Calculated properties

[HSE] zinc blende ZnTe, Te-site N (NTe), q = -1: separation between the nitrogen atom and each of its 4 nearest zinc atoms = 2.00 Å, k_stretch(N–Zn) for the 4 nearest Zn atoms = 6.0 eV/Å²